At the DFT-LDA level, triclinic ordered Al<sub>0.25</sub>In<sub>0.75</sub>Se [P1] (remark: doubtful: it includes the strain energy of another functional's geometry) shows an energy of mixing from InSe and AlSe in the C2/m structure of -2.307 meV/atom. According to rVV10, triclinic ordered Al<sub>0.75</sub>In<sub>0.25</sub>Se [P1] (remark: doubtful: the cell and its end members may not have kept one structure) has an energy of mixing from InSe and AlSe in the C2/m structure of 1.901 meV/atom.